Simulation summary

amorphous indium gallium zinc oxide with an atomic ratio of In:Ga:Zn = 2:1:1, O atom (bonded to 1 In and 2 Ga; 3.88 Å from the defect) at interstitial H (charge +1; as a hydroxyl; nearest metals In at 2.6 Å, In at 2.7 Å, In at 2.7 Å, Zn at 2.8 Å and Ga at 3.2 Å)
functional: HSE06 on r2SCAN geometries
remark: such values missed their lab check; a learned potential made the glass
quadrupole coupling C_Q of ¹⁷O: 5.48 MHz

a-TiO₂ with a surface OH coverage of 4.1 per nm², reaction O-[C3H9Si]* + Ti(NMe2)4 → O-Ti(NMe2)3* + [C3H9Si]NMe2 (Ti(NMe2)4 = tetrakis(dimethylamido)titanium) at a full inhibitor layer of (dimethylamino)trimethylsilane (bound by SiMe3(NMe2) + H* → SiC3H9* + C2H7N; 3.4 per nm²), less one molecule per cell,, simulation cell cross-section 1.46 nm²
functional: HSE06-D3(BJ)//r2SCAN+rVV10
remark: not checked against measurements; one patch of a glass that a learned potential made
transition-state energy (relative to the separated reactants): 1.42 eV
activation barrier (from the adsorbed state): 2.31 eV
reaction energy (from the separated reactants to the adsorbed products): -0.71 eV
reaction energy (from the separated reactants to the separated products): -0.41 eV